With r2SCAN+rVV10, we obtain for one Ni atom on free-standing monolayer 1H-MoSe2 with one Se vacancy in the upper face (at the transition state for passing through) an energy cost of deforming the sheet of 2.21 eV.